DFT (r2SCAN) run on Y6Pt2Se3S in C2/m, monoclinic finished: reflectance (450 nm) = 24 %, reflectance (550 nm) = 26 %, reflectance (633 nm) = 20 %, reflectance (650 nm) = 19 %
DFT (r2SCAN) run on Sc3RhIn2 in Cmmm finished: reflectance (450 nm) = 47 %, reflectance (550 nm) = 46 %, reflectance (633 nm) = 48 %, reflectance (650 nm) = 49 %
DFT (r2SCAN) run on Zr2NiAs in Amm2, orthorhombic finished: reflectance (450 nm) = 44 %, reflectance (550 nm) = 53 %, reflectance (633 nm) = 52 %, reflectance (650 nm) = 51 %
DFT (r2SCAN) run on Ti3Co2Zn3 in P-62m, hexagonal finished: reflectance (450 nm) = 51 %, reflectance (550 nm) = 58 %, reflectance (633 nm) = 56 %, reflectance (650 nm) = 56 %
DFT (r2SCAN) run on Ti4ZnC2 in Cmcm, orthorhombic finished: reflectance (450 nm) = 43 %, reflectance (550 nm) = 45 %, reflectance (633 nm) = 46 %, reflectance (650 nm) = 46 %
DFT (r2SCAN) run on Sr2Gd2Ge2O in I4/mmm, tetragonal finished: reflectance (450 nm) = 42 %, reflectance (550 nm) = 38 %, reflectance (633 nm) = 39 %, reflectance (650 nm) = 40 %
DFT (r2SCAN) run on NiAuIn4 in P4/mmm, tetragonal finished: reflectance (450 nm) = 73 %, reflectance (550 nm) = 59 %, reflectance (633 nm) = 53 %, reflectance (650 nm) = 53 %
DFT (r2SCAN) run on Sc4Mg5Ni2 in P2/m finished: reflectance (450 nm) = 52 %, reflectance (550 nm) = 53 %, reflectance (633 nm) = 57 %, reflectance (650 nm) = 59 %
r2SCAN+rVV10 run on rocksalt LaBi finished: reflectance (450 nm) = 39 %, reflectance (550 nm) = 39 %, reflectance (633 nm) = 37 %, reflectance (650 nm) = 37 %
DFT (r2SCAN) run on V5Ru6Ir in Immm finished: reflectance (450 nm) = 68 %, reflectance (550 nm) = 65 %, reflectance (633 nm) = 65 %, reflectance (650 nm) = 65 %
r2SCAN+rVV10 run on AuSb2 in Pnnm, orthorhombic finished: reflectance (450 nm) = 65 %, reflectance (550 nm) = 65 %, reflectance (633 nm) = 63 %, reflectance (650 nm) = 63 %
DFT (r2SCAN) run on La3NiGa10 in Pmmm, orthorhombic finished: reflectance (450 nm) = 52 %, reflectance (550 nm) = 54 %, reflectance (633 nm) = 56 %, reflectance (650 nm) = 56 %
DFT (r2SCAN) run on Ba2CuGa7 in P4mm, tetragonal finished: reflectance (450 nm) = 57 %, reflectance (550 nm) = 58 %, reflectance (633 nm) = 59 %, reflectance (650 nm) = 59 %
DFT (r2SCAN) run on Zr3ZnC in Cmcm, orthorhombic finished: reflectance (450 nm) = 36 %, reflectance (550 nm) = 44 %, reflectance (633 nm) = 50 %, reflectance (650 nm) = 52 %
DFT (r2SCAN) run on YbNiGa in Pnma, orthorhombic finished: reflectance (450 nm) = 56 %, reflectance (550 nm) = 56 %, reflectance (633 nm) = 57 %, reflectance (650 nm) = 57 %
DFT (r2SCAN) run on Ta4NbB6 in Cmmm, orthorhombic finished: reflectance (450 nm) = 47 %, reflectance (550 nm) = 52 %, reflectance (633 nm) = 56 %, reflectance (650 nm) = 57 %
r2SCAN+rVV10 run on Fr2Rb2CuO2 in C2/m, monoclinic finished: reflectance (450 nm) = 8 %, reflectance (550 nm) = 6 %, reflectance (633 nm) = 6 %, reflectance (650 nm) = 6 %
DFT (r2SCAN) run on Ba3Rh3In in Cmcm, orthorhombic finished: reflectance (450 nm) = 51 %, reflectance (550 nm) = 49 %, reflectance (633 nm) = 50 %, reflectance (650 nm) = 51 %
DFT (r2SCAN) run on GaRh2Se4 in Fd-3m finished: reflectance (450 nm) = 45 %, reflectance (550 nm) = 42 %, reflectance (633 nm) = 39 %, reflectance (650 nm) = 40 %
DFT (r2SCAN) run on LiGa in Fd-3m, cubic finished: reflectance (450 nm) = 59 %, reflectance (550 nm) = 56 %, reflectance (633 nm) = 54 %, reflectance (650 nm) = 54 %
DFT (r2SCAN) run on Y3Ir2In3 in P-62m, hexagonal finished: reflectance (450 nm) = 49 %, reflectance (550 nm) = 56 %, reflectance (633 nm) = 59 %, reflectance (650 nm) = 60 %
DFT (r2SCAN) run on Pd9BiSb2 in P4/mmm, tetragonal finished: reflectance (450 nm) = 62 %, reflectance (550 nm) = 64 %, reflectance (633 nm) = 66 %, reflectance (650 nm) = 66 %
DFT (r2SCAN) run on CaMgTl2 in Fm-3m, cubic finished: reflectance (450 nm) = 44 %, reflectance (550 nm) = 84 %, reflectance (633 nm) = 88 %, reflectance (650 nm) = 89 %
DFT (r2SCAN) run on ZrNb2B6 in P6/mmm, hexagonal finished: reflectance (450 nm) = 42 %, reflectance (550 nm) = 56 %, reflectance (633 nm) = 66 %, reflectance (650 nm) = 67 %
DFT (r2SCAN) run on Sr2MgPd4P3 in P-4m2 finished: reflectance (450 nm) = 28 %, reflectance (550 nm) = 51 %, reflectance (633 nm) = 52 %, reflectance (650 nm) = 51 %
DFT (r2SCAN) run on Ag4PoSe in Amm2, orthorhombic finished: reflectance (450 nm) = 37 %, reflectance (550 nm) = 34 %, reflectance (633 nm) = 34 %, reflectance (650 nm) = 34 %
DFT (r2SCAN) run on K2URuO6 in Fm-3m finished: reflectance (450 nm) = 25 %, reflectance (550 nm) = 23 %, reflectance (633 nm) = 18 %, reflectance (650 nm) = 21 %
r2SCAN+rVV10 run on PtSe in R-3m, rhombohedral finished: reflectance (450 nm) = 61 %, reflectance (550 nm) = 57 %, reflectance (633 nm) = 49 %, reflectance (650 nm) = 48 %
DFT (r2SCAN) run on Mg2TiPd3 in P4/mmm, tetragonal finished: reflectance (450 nm) = 45 %, reflectance (550 nm) = 58 %, reflectance (633 nm) = 57 %, reflectance (650 nm) = 57 %
DFT (r2SCAN) run on NbCrRuZn in F-43m, cubic finished: reflectance (450 nm) = 53 %, reflectance (550 nm) = 50 %, reflectance (633 nm) = 57 %, reflectance (650 nm) = 58 %
DFT (r2SCAN) run on BaCaMg2Au4 in R-3m, rhombohedral finished: reflectance (450 nm) = 58 %, reflectance (550 nm) = 60 %, reflectance (633 nm) = 62 %, reflectance (650 nm) = 64 %
DFT (r2SCAN) run on Ta14NbAl in Cmmm, orthorhombic finished: reflectance (450 nm) = 44 %, reflectance (550 nm) = 51 %, reflectance (633 nm) = 62 %, reflectance (650 nm) = 64 %